compound, system, method, remark, result
Al2O3 on In3GaZn2O8 (both amorphous), "O vacancy (charge +2; 5.2 Å into the amorphous Al2O3 from the interface; nearest its centre are O at 1.6 Å, Al at 2.0 Å and Al at 2.1 Å) in a stack", PBEsol on HSE06 geometries, atoms' shifts narrowly missed their lab check; one small model of the interface; includes a wider rearrangement of the stack, "change in initial-state O 1s binding energy caused by the defect at one atom 1.6 Å from its centre 0.80 eV; change in initial-state Al 2p binding energy caused by the defect at one atom 2.0 Å from its centre 0.47 eV; defect-induced ΔEB(Al 2p) (initial state, one atom 2.1 Å from the defect center, lower of 2 distinct values there) 0.63 eV; defect-induced initial-state Al 2p binding-energy shift for one atom 2.1 Å from the defect center (higher-valued of 2 site types at that distance) 0.73 eV; change in initial-state O 1s binding energy caused by the defect at one atom 2.1 Å from its centre 1.10 eV; change in initial-state O 1s binding energy caused by the defect at one atom 2.2 Å from its centre 1.09 eV"
amorphous Al2O3 on amorphous InGaZnO4, "O vacancy (charge +2; 3.9 Å into the amorphous InGaZnO4 from the interface; nearest its centre are O at 1.7 Å, Ga at 1.8 Å and O at 1.8 Å) in a stack", PBEsol on HSE06 geometries, atoms' shifts narrowly missed their lab check; one small model of the interface; includes a wider rearrangement of the stack; an unsure alignment, change in initial-state O 1s binding energy caused by the defect at one atom 1.7 Å from its centre -0.32 eV; change in initial-state Ga 2p binding energy caused by the defect at one atom 1.8 Å from its centre 0.02 eV; change in initial-state O 1s binding energy caused by the defect at one atom 1.8 Å from its centre 0.37 eV; change in initial-state Zn 2p binding energy caused by the defect at one atom 1.9 Å from its centre 0.14 eV; change in initial-state O 1s binding energy caused by the defect at one atom 2.1 Å from its centre 0.80 eV; change in initial-state Ga 2p binding energy caused by the defect at one atom 2.4 Å from its centre -0.06 eV
HfO2 on Al2O3 (both amorphous), "interstitial H (charge +1; 0.6 Å into the amorphous HfO2 from the interface; nearest its centre are H at 0.0 Å, O at 1.0 Å and O at 1.6 Å) in a stack", PBEsol on HSE06 geometries, atoms' shifts narrowly missed their lab check; one small model of the interface; includes a wider rearrangement of the stack, change in initial-state O 1s binding energy caused by the defect at one atom 2.8 Å from its centre 0.19 eV; change in initial-state Al 2p binding energy caused by the defect at one atom 2.9 Å from its centre 0.09 eV; change in initial-state Hf 4f binding energy caused by the defect at one atom 2.9 Å from its centre 0.21 eV; change in initial-state O 1s binding energy caused by the defect at one atom 2.9 Å from its centre -0.08 eV; change in initial-state O 1s binding energy caused by the defect at one atom 3.0 Å from its centre 0.08 eV; change in initial-state O 1s binding energy caused by the defect at one atom 3.1 Å from its centre 0.09 eV
Al2O3 on InGa3Zn2O8 (both amorphous), "interstitial O (charge -2; 2.8 Å into the amorphous Al2O3 from the interface; nearest its centre are O at 0.0 Å, Al at 1.8 Å and Al at 1.9 Å) in a stack", PBEsol on HSE06 geometries, atoms' shifts narrowly missed their lab check; one small model of the interface; includes a wider rearrangement of the stack, change in initial-state O 1s binding energy caused by the defect at one atom 3.5 Å from its centre -0.31 eV; change in initial-state O 1s binding energy caused by the defect at one atom 3.6 Å from its centre -0.33 eV; change in initial-state O 1s binding energy caused by the defect at one atom 3.7 Å from its centre -0.92 eV